Computed values

With HSE, we obtain for Sn2CrTiO8 [Immm, no. 71] a formation energy from the elements of -2.06 eV atom⁻¹.
With WC, we obtain for ZnCd2SeTe2 [P3m1, no. 156] (remark: doubtful: it includes the strain energy of another functional's geometry) a formation energy from the elements of -0.44 eV atom⁻¹.
With GGA-PBEsol, we obtain for TaTi2 [Cmcm, no. 63] a formation energy from the elements of 0.09 eV atom⁻¹.
With HSE, we obtain for SnMoHf [I4/mmm, no. 139] a formation energy from the elements of -0.18 eV atom⁻¹.
With r2SCAN+SOC, we obtain for Ti3GaB [Cmcm] (remark: doubtful: it includes the strain energy of another functional's geometry) a formation energy from the elements of -0.52 eV atom⁻¹.
With GGA-PBEsol, we obtain for TlSe-type InKS2 a formation energy from the elements of -0.95 eV atom⁻¹.
Calculations on In2Zr4BN [P-3m1, no. 164] with HSE (remark: doubtful: it includes the strain energy of another functional's geometry) yield a formation energy from the elements of -0.87 eV atom⁻¹.
With OFR2, we obtain for VScB4 [P6/mmm, no. 191] a formation energy from the elements of -0.85 eV atom⁻¹.
Calculations on Ta3Ge4Si2 [C222] with r²SCAN yield a formation energy from the elements of -0.27 eV atom⁻¹.
Calculations on BeLi2SiSe4 [I-4, no. 82] with TM yield a formation energy from the elements of -0.88 eV atom⁻¹.
Calculations on Hg2Mg2S3Te [Cmmm, no. 65] with PBEsol+D3(BJ) yield a formation energy from the elements of -0.71 eV atom⁻¹.
Calculations on HfTa2NbC4 [P4/mmm] with mBEEF yield a formation energy from the elements of -0.70 eV atom⁻¹.
With RPA@r2SCAN, we obtain for Fe2CdSiP [I4mm, no. 107] a formation energy from the elements of -0.13 eV atom⁻¹.
With r²SCAN, we obtain for Co3RhSi8 [Pm-3m] a formation energy from the elements of -0.43 eV atom⁻¹.
Calculations on Zr2O [P42/mnm, no. 136] with r²SCAN yield a formation energy from the elements of -1.94 eV atom⁻¹.
With mBEEF, we obtain for ZrGe2CuN [P4/mmm] a formation energy from the elements of 0.08 eV atom⁻¹.
With vdW-DF3-opt2, we obtain for Cu2SiSe3 [Cmc21, no. 36] a formation energy from the elements of -0.25 eV atom⁻¹.
Calculations on Ca3SrSb4N4 [Cm, no. 8] with HSE yield a formation energy from the elements of -0.51 eV atom⁻¹.
Calculations on AlRu4Ti3 [R-3m, no. 166] with GGA-PBEsol yield a formation energy from the elements of -0.77 eV atom⁻¹.
Calculations on Heusler InPd2Mg with GGA-PBEsol yield a formation energy from the elements of -0.67 eV atom⁻¹.
With HSE, we obtain for Au8Ni [I4/mmm, no. 139] a formation energy from the elements of 0.06 eV atom⁻¹.
Calculations on Al5P2As3 [I-4m2, no. 119] with HSE yield a formation energy from the elements of -0.67 eV atom⁻¹.
With HSE, we obtain for Mo4S7Te [R3m] (remark: doubtful: the run may have ended in a false, metastable or unconverged electronic or spin state) a formation energy from the elements of -0.61 eV atom⁻¹.
With MACE-MPA-0 (machine-learned potential), we obtain for TiTaSi2C4 [P3m1, no. 156] a formation energy from the elements of -0.14 eV atom⁻¹.